First-principles data

[DFT (r2SCAN)] amorphous InGaZnO4, O atom (bonded to 1 In and 2 Ga; 3.00 Å from the defect) at an O vacancy holding one H (charge +1; as H on metal; the missing O was bonded to 2 In and 1 Ga; nearest metals Ga at 1.9 Å, In at 2.1 Å, In at 2.7 Å, In at 3.5 Å and In at 3.6 Å) (remark: such values missed their lab check; a learned potential made the glass): ¹⁷O quadrupole coupling constant (C_Q) = 4.75 MHz, ηQ = 0.15